First-principles data

PBEsol run on Ca2PdCu4Ge3 [P-4m2], neutral Ge vacancy (5-fold site), 30-atom cell, from the pure elements finished: E_form = 1.20 eV